{"compound": "HgZn4S3Se2", "space_group": "Imm2", "system": "+1.2% biaxial strain in the (100) plane", "method": "DFT-r2SCAN", "atomic volume [Å3/atom]": 22}
{"compound": "monoclinic Co₂Ag₂Ir₃", "space_group": "#8", "system": "+1.6% biaxial strain in the (001) plane, other dimensions held", "method": "DFT-PBEsol", "DOS near E_F (about ±0.2 eV) [states/eV per atom]": 1.150, "DOS spin polarization near E_F [%]": -15.58, "largest local spin magnetic moment μ_spin [μB]": 1.756, "energy difference ΔE with respect to the unstrained lattice [meV atom⁻¹]": 10.55, "average in-plane normal stress (+ tensile, − compressive) [GPa]": 7.243}
{"compound": "rhombohedral ZnNiO₂", "space_group": "#160", "system": "spins 90° spiral", "method": "rev-vdW-DF2+U", "calculated band gap E_g [eV]": 0.0}
{"compound": "rhombohedral Lu₄AuCu₂Ga", "space_group": "#166", "system": "on the lattice of Sc4AuCu2Ga", "method": "DFT-r2SCAN", "calculated band gap E_g [eV]": 0.0}
{"compound": "monoclinic Lu₂ScAlO₆", "space_group": "#12", "system": "+3% uniaxial strain along [010], other dimensions held", "method": "DD-r²SCANH", "calculated band gap E_g [eV]": 6.5}
{"compound": "Ag2HgSiSe3Te", "space_group": "Cm", "method": "PET-OMat-S (machine-learned potential)", "lowest optical-branch frequency at the BZ center (negative for an imaginary mode) [1/cm]": 21.10}
{"compound": "Pb2BiNbO6", "space_group": "C2/m", "method": "DFT-HSE06", "calculated E_g (direct) [eV]": 2.862}
{"compound": "tetragonal BaSrMgS₂I₂", "space_group": "#107", "method": "PET-OMat-S (machine-learned potential)", "atomic volume [Å3/atom]": 31}
{"compound": "Y3CoO", "space_group": "P4/mbm", "method": "DFT-r2SCAN", "atomic volume [Å3/atom]": 20}
{"compound": "tetragonal Nb₅Si₃", "space_group": "#140", "system": "+3% uniaxial strain along [100], other dimensions held", "method": "HISS", "calculated band gap E_g [eV]": 0.0, "measured": "unstrained Nb5Si3 (I4/mcm): band gap 0 eV (metallic, no gap)"}
{"compound": "cubic Ag₃Ga", "space_group": "#221", "method": "DFT-HSE06", "calculated band gap E_g [eV]": 0.0}
{"compound": "PdFe2Te4", "space_group": "C2/m", "system": "spins parallel", "method": "AM05", "largest local spin magnetic moment μ_spin [μB]": 1.040}